r²SCAN gives Mn6SiB2 in Immm, No. 71 a largest atomic moment of 2.97 μB, a magnetisation of 0.00 T, a size of the spin polarisation at Fermi level of 0.00 % and a lead of parallel spins over the best other order of -86 meV per magnetic atom.

r²SCAN gives La2NiCu2 in Cmcm, No. 63 a bulk modulus of 58 GPa.

RPBE predicts that a (110)-oriented Ni5Zn2B2As surface in P4/mbm, No. 127 (remark: on (110), next to Ni) has a barrier to splitting gaseous H2 in RPBE of 0.58 eV and a transition-state energy for splitting H2 in RPBE of 0.58 eV.

r²SCAN predicts that RbErS2 in R-3m, No. 166 has a bulk modulus of 48 GPa.

r²SCAN gives Li3Ag2AuGa4Al2O12 in C2/m, No. 12 a density of 6.58 g/cm³ and a cohesive energy of 4.81 eV/atom.

HSE06 predicts that Ba2InZrO5F in P4mm, No. 99 has a volume of 15 Å³ per atom.

r²SCAN predicts that Ba2SrLaRu2Ta2O12 in P4_2/nnm, No. 134 (remark: the magnetic order is undecided) has a net moment of 0.1 μB per atom.

r²SCAN predicts that orthorhombic Y2Mo3O12 in Pbcn (remark: with most of the surface rearranged) has a mean surface energy of the equilibrium shape of 0.48 J/m², a flatness of the equilibrium shape of 1.29, an elongation of the equilibrium shape of 1.07 and a formation energy of a 5 nm particle of -2.634 eV per atom.